rhombohedral intermetallic Sr2AuAl in R3m, in the Sr2RhAl lattice by r²SCAN -> mean distance to the nearest neighbour 2.921 Å, mean distance from the Au site to its 3 nearest neighbours 2.472 Å
L10 NiFe in P4/mmm, +2.25% shear strain between [001] and [100] by GGA-PBEsol -> mean distance to the nearest neighbour 2.463 Å, shortest distance from Ni to its first shell of neighbours 2.463 Å, longest distance from Ni to its first shell of neighbours 2.503 Å
monoclinic intermetallic VRe in P2_1/m, strained +4.5% in shear between [010] and [100] by r²SCAN -> mean distance to the nearest neighbour 2.561 Å, shortest distance from Re to its first shell of neighbours 2.561 Å, longest distance from Re to its first shell of neighbours 3.097 Å
monoclinic Ba2YBiO2Te3 in Cm, in the Ba2ScBiO2Te3 lattice by r²SCAN -> mean distance to the nearest neighbour 2.529 Å, mean distance from the Y site to its first shell of neighbours 2.035 Å